{"compound": "Ru2IrO5", "space_group": "C2/m", "method": "r2SCAN", "E_form [eV atom⁻¹]": -0.99}
{"compound": "kappa-AlFe3C", "space_group": "Pm-3m, No. 221", "method": "PBEsol", "E_form [eV atom⁻¹]": -0.22}
{"compound": "FePd3Al4", "space_group": "R3", "method": "r2SCAN", "E_form [eV atom⁻¹]": -0.68}
{"compound": "Mn2Au2O5", "space_group": "P-1", "method": "r2SCAN+U", "E_form [eV atom⁻¹]": -1.23}